Simulation summary

We ran PBEsol on NbB2 in R-3m and found that its bulk modulus is 244 GPa.

We ran LDA (VWN) on Ba3SrTe2Br4 in Pm (remark: doubtful: it includes the strain energy of another functional's geometry) and found that its energy of mixing from Sr2TeBr2 and Ba2TeBr2 in the R-3m structure is 3.237 meV/atom.

We ran HSE06 on Mg4BeSe2Te3 in Imm2 and found that its density is 3.798 g/cm³, its mean distance to the nearest neighbour is 2.599 Å, its lattice constant a is 4.274 Å, its lattice constant b is 4.276 Å, its lattice constant c is 30.95 Å and its mean distance from the Be site to its 4 nearest neighbours is 2.512 Å.

We ran PBEsol on WN in Pnma and found that its transverse speed of sound in a polycrystal is 3.757 km/s and its elastic Debye temperature is 576.8 K.

When Mg2CdHgZnTe5 in Cm is calculated with PBEsol, the mean distance from the Te site to its 4 nearest neighbours is 2.767 Å.

When TaMo2AlB8 in P6/mmm is calculated with PBEsol, the phonon-limited resistivity at 300 K is 28.2 μΩ cm.

When CoCd3O4 in Pmmm is calculated with PET-OMat-S (machine-learned potential), the highest zone-centre vibration of the computed cell is 478.4 cm⁻¹.

We ran MVS on CuAu-I-type PtMn and found that its magnetic moment is 0.00 μB per atom.

We ran HSE06 on ordered LaSb0.2P0.8 in Immm and found that its calculated band gap is 0.00 eV.

We ran DD-RSH-CAM on zinc-blende AlAs in F-43m and found that its calculated band gap is 2.15 eV. Measurements on AlAs (F-43m) find a band gap of 2.16 eV (approximate).

When Pt2Ni2CuRu3 in Fmmm (+2% biaxial strain in the (001) plane) is calculated with r2SCAN, the volume is 13.3 Å³ per atom.

We ran LDA on RbIrS2 in R3m and found that its volume is 20.0 Å³ per atom.